Calculated properties

Q: What does SCAN give for monoclinic InAlB₂N₄ (space group Pm) (remark: doubtful: it includes the strain energy of another functional's geometry)?
A: The formation energy per atom is -0.69 eV per atom.

Task: estimate the OFR2 result for cubic RhSn₂ (space group Fm3̄m).
Answer: formation energy per atom -0.40 eV per atom

Q: What does optB86b-vdW give for tetragonal Li₂HfZn₂In (space group I4/mmm) (remark: doubtful: it includes the strain energy of another functional's geometry)?
A: The formation energy per atom is -0.18 eV per atom.

Q: What does r²SCAN give for rhombohedral Zn₃CdSSe₃ (space group R3m)?
A: The formation energy per atom is -0.58 eV per atom.

Q: What does MS-B86bl give for B3 titanium nitride?
A: The formation energy per atom is -1.33 eV per atom.
Experimentally, TiN (NaCl type, Fm-3m) has a formation enthalpy of -336 kJ/mol (298 K).

Q: What does optPBE-vdW give for trigonal RbNaCdF₆ (space group P312) (remark: doubtful: a missing or small moment may come from starting with too little spin, or none)?
A: The formation energy per atom is -2.02 eV per atom.

Task: estimate the r²SCAN+D3(BJ) result for trigonal Ti₂SnS₂Se₄ (space group P3m1).
Answer: formation energy per atom -1.06 eV per atom

Q: What does TM give for cubic Ba₃AlO (space group Pm3̄m)?
A: The formation energy per atom is -1.12 eV per atom.

Q: What does PET-OMat-S (machine-learned potential) give for hexagonal vanadium disilicide?
A: The formation energy per atom is -0.48 eV per atom.
Experiment gives VSi2 (P6422) a formation enthalpy of -125.52 kJ/mol (298 K).

Q: What does rVV10 give for cubic HfIr₂Zn (space group Fm3̄m)?
A: The formation energy per atom is -0.73 eV per atom.

Task: estimate the optB88-vdW result for PtRuNi2Si2 (space group P4mm) (remark: doubtful: it includes the strain energy of another functional's geometry).
Answer: formation energy per atom -0.47 eV per atom

Task: estimate the PET-OMat-S (machine-learned potential) result for V2CuC (space group R-3m).
Answer: formation energy per atom -0.27 eV per atom

Task: estimate the GGA-PBEsol result for tetragonal LaPt₂Mg₂ (space group P4/mmm).
Answer: formation energy per atom -0.80 eV per atom

Task: estimate the LDA result for trigonal TiSi₃C₄ (space group P3m1).
Answer: formation energy per atom -0.16 eV per atom

Q: What does optB86b-vdW give for orthorhombic WAu₅ (space group Cmmm)?
A: The formation energy per atom is 0.35 eV per atom.

Task: estimate the HSE06 result for monoclinic KNa₂TlBrCl₃ (space group Pm).
Answer: formation energy per atom -1.70 eV per atom